Calculated properties

- cubic GeAs₄S₈ in F4̄3m: r²SCAN+rVV10 density 3.60 g/cm³, energy above competing phases 78 meV/atom, cohesive energy 3.29 eV/atom
- monoclinic RhBiSb in P2₁/c: rev-vdW-DF2 density 10.15 g/cm³, energy above competing phases -4 meV/atom, states at Fermi level 0.13 per eV per atom
- triclinic La₃GdW₆O₂₃S in P1: r2SCAN density 6.65 g/cm³, energy above competing phases 29 meV/atom, cohesive energy 6.65 eV/atom
- tetragonal Pt₄Cu₅ in I4/mmm: r2SCAN density 15.13 g/cm³, energy above competing phases 75 meV/atom, cohesive energy 4.79 eV/atom, states at Fermi level 0.61 per eV per atom
- tetragonal TaW₄Sb in I4/mmm: r2SCAN density 14.86 g/cm³, energy above competing phases 113 meV/atom, cohesive energy 7.03 eV/atom, states at Fermi level 0.36 per eV per atom
- Ba3IrTe5 in P63/mcm: r2SCAN density 6.65 g/cm³, cohesive energy 4.06 eV/atom, states at Fermi level 0.069 per eV per atom
- BeInAlSiN4 in Pc: r2SCAN density 4.69 g/cm³, energy above competing phases 55 meV/atom, cohesive energy 5.28 eV/atom
- Co3TeO6 in R3: r²SCAN+U+rVV10 density 6.21 g/cm³
- Mg2CdF6 in Pbcn: r²SCAN+rVV10 density 4.37 g/cm³, energy above competing phases 22 meV/atom, cohesive energy 4.54 eV/atom
- hexagonal Ti₃Si in P6₃/mmc: r2SCAN density 4.61 g/cm³, energy above competing phases 59 meV/atom, cohesive energy 5.14 eV/atom, states at Fermi level 0.82 per eV per atom
- monoclinic BiRh₃O₆ in C2/m: r2SCAN density 7.74 g/cm³, energy above competing phases 92 meV/atom, cohesive energy 4.48 eV/atom
- LiZn6NbMo16O56 in P1: r2SCAN density 3.43 g/cm³, cohesive energy 5.34 eV/atom
- Ac2AsP in P63/mmc: r²SCAN+rVV10 density 7.17 g/cm³, energy above competing phases 101 meV/atom, cohesive energy 5.23 eV/atom
- monoclinic Pb₇Al₁₆CrSe₁₆S₁₆ in P2: HSEsol density 4.59 g/cm³
- monoclinic AuSc₁₅Ge₈Se₃₂ in C2/m: r²SCAN+rVV10 density 4.65 g/cm³, energy above competing phases 106 meV/atom, cohesive energy 4.61 eV/atom
- ScBe4C2N in R3m: r2SCAN density 3.11 g/cm³, energy above competing phases 53 meV/atom, cohesive energy 5.61 eV/atom
- NbRuAs in Pnma: r2SCAN density 9.72 g/cm³, energy above competing phases 45 meV/atom, cohesive energy 5.76 eV/atom, states at Fermi level 0.24 per eV per atom
- WO3 in Pbcm: HSE06 density 6.94 g/cm³ [measured: WO3 (P21/c): density = 7.16 g/cm³ (specific gravity)]
- monoclinic KAgGaAlO₄ in Pc: r2SCAN density 4.58 g/cm³, energy above competing phases 67 meV/atom, cohesive energy 4.74 eV/atom
- monoclinic CuMg₂₃Cd₇InO₃₂ in Cm: r²SCANh density 4.13 g/cm³
- tetragonal ordered In₂Se₂.₅S₀.₅ in I4̄m2: r²SCAN+rVV10 density 5.48 g/cm³, energy above competing phases 11 meV/atom, cohesive energy 3.40 eV/atom
- GdSn2NbV8O28 in P-1: r2SCAN density 3.35 g/cm³, energy above competing phases 10 meV/atom, cohesive energy 5.88 eV/atom
- monoclinic Mg₄Ta₆Mo₆Ga₂C₉ in C2/m: r2SCAN density 9.06 g/cm³, cohesive energy 6.40 eV/atom, states at Fermi level 0.25 per eV per atom
- LuY5ZrN6F2 in R3m: r²SCAN+rVV10 density 6.71 g/cm³, cohesive energy 6.62 eV/atom, states at Fermi level 0.179 per eV per atom